Calculated properties

* SnGeTe2 in Pm, In substituting for Ge (site 2 of 2), 1 in 8: PBEsol substitution energy E_sub -0.42 eV
* SnGaHf4N2 in P-6m2, O_{i} (q = 0), supercell size: 32 atoms: HSE06 average DOS within approximately ±0.4 eV of the Fermi level 0.277 states/eV per atom
* h-GaTe, Au substituting for Te, 1 in 16: PET-OMat-S+D3(BJ) (machine-learned potential) substitution energy E_sub 1.68 eV
* GeSi8C in R3m: PBEsol average DOS within approximately ±0.2 eV of the Fermi level 0.091 states/eV per atom
* (1 0 0) CoSi surface in P21/c, slab thickness = 7.6 Å: WC computed electronic band gap 0.00 eV
* KNaCu2Te2 in P-3m1, (11-20) surface, 8.8 Å film: LDA (remark: doubtful: it includes the strain energy of another functional's geometry) surface formation energy 0.53 J/m²
* AuMoV2 in P4/mmm: HSE12s average DOS within approximately ±0.4 eV of the Fermi level 0.849 states/eV per atom
* (1 1 0) Pd4RhCa5 surface in P4/mmm, slab thickness = 9.9 Å: r2SCAN surface formation energy 0.88 J/m²
* HgTeSe2 in C2/m, Te_{Hg} (q = 0), supercell size: 36 atoms: r2SCAN+D3(BJ) avg. 1NN radial relaxation around the defect (+ outward, − inward) 0.244 Å, maximum atomic displacement in the host lattice 0.510 Å
* Y6CuBi2 in P31m: r2SCAN+rVV10 average DOS within approximately ±0.4 eV of the Fermi level 0.694 states/eV per atom, electron spin polarization in an energy window around E_F 6.73 %, largest atomic spin magnetic moment 0.540 μB
* Nb2Mg3O7F in Cm, mid pair: r2SCAN (remark: doubtful: it includes the strain energy of another functional's geometry) E_int of the pair (< 0 for attraction) -1.828 eV
* GaIr4Y4 in C2/m: PBEsol average DOS within approximately ±0.4 eV of the Fermi level 0.581 states/eV per atom
* Pb2ScBa3O9 in P-3m1, V_{Pb} (q = 0), 30-atom cell, chemical potentials of the pure elements: LDA (remark: doubtful: it includes the strain energy of another functional's geometry) formation energy 8.93 eV
* Zn4Cd3MgO8 in Pm: GW (G₀W₀@PBE) computed largest E_g near the Fermi energy 1.251 eV, computed highest occupied to lowest unoccupied eigenvalue gap 1.251 eV
* Al3Ti, (111)-oriented slab, thickness ~11 Å, Pt replacing the outermost Al atoms: PBEsol+DMFT computed electronic band gap 0.00 eV
* FeNaK2O3 in Cmme, F_{O} (next to 1 Fe), 1/12 substitution: DD-r2SCANH computed largest E_g near the Fermi energy 3.671 eV, computed highest occupied to lowest unoccupied eigenvalue gap 3.671 eV, net magnetic moment of the simulation cell (spin only) 1 μB, largest atomic spin magnetic moment 3.946 μB